Computed values

According to r²SCAN+SOC, VZnCd2Ga3 (space group C2/m) (remark: doubtful: the cell and its end members may not have kept one structure) has an energy of mixing from VZn3Ga3 and VCd3Ga3 in the R-3m structure of 13.34 meV/atom.